Computed values

NaH3Se2O6 (P21/c) / DFT-r2SCAN / incompressibility: 22 GPa
Sc$_{2}$Fe$_{2}$CP$_{2}$ (C2/m) / DFT-r2SCAN / volume dependence of the magnetic moment, ∂ln m/∂ln V: 6.06 / hydrostatic bulk modulus: 102 GPa